Simulation summary

N12-SX gives a 2D sheet of PdZrWSe6 (remark: doubtful) a work function of 5.55 eV.